Computed values

InCoFe (I4mm, #107) by r2SCAN meta-GGA -> formation energy 0.08 eV per atom
In3Ru (P4_2/mnm, #136) by HSE06 hybrid DFT -> calculated lowest direct band-gap energy E_dir 1.079 eV
Hf2NbCr3N6 (P3m1, #156), under 10 GPa pressure by rMGGAC (remark: doubtful) -> net magnetic moment μ 0.18 μ_B/atom
S7O6F30 (R-3) by DD-r2SCANH -> calculated lowest direct band-gap energy E_dir 8.661 eV
LiRu2Mn (Fm-3m, #225) by GGA-PBEsol (remark: not the ground state) -> calculated E_gap 0.00 eV
MnMg7O8 (P4/mmm, #123) by TASK -> E_onset (α = 10 μm⁻¹) 7.124 eV, optical reflectivity at a wavelength of 589 nm 5.866 %, real part of the complex refractive index at 589 nm 1.639, optical constant k at λ = 589 nm 0.000, real part of the complex refractive index at 193 nm 1.813, optical constant k at λ = 193 nm 0.056
Ti3Mo5 (P4/mmm), +1.2% biaxial strain in the (110) plane by HSE03 -> calculated E_gap 0.00 eV
MoTiSi6C8 (R3m, #160), under 10 GPa pressure by r2SCAN meta-GGA -> V/N 10.5 Å³/atom
TlGeTe3 (P2_1/m, #11), under 1 GPa pressure by GGA-PBEsol (remark: doubtful: the cells may differ in a second way, such as a distortion that only some of them made, so their differences needn't come from the stated change) -> electronic DOS in a window of about ±0.2 eV centered on the Fermi energy 0.382 states/eV per atom
CdI2-type zirconium ditelluride, +2% strain along the [11-20] axis, no transverse cell relaxation by DFT-LDA -> calculated E_gap 0.00 eV
Ni7Co2Fe3 (C2, #5), +2% (001) biaxial strain by DFT-LDA -> net magnetic moment μ 1.26 μ_B/atom
Sn5Ge3O8 (P4mm), +1.5% biaxial strain in the (001) plane by r2SCAN+rVV10 -> conduction-band effective mass 0.26 m₀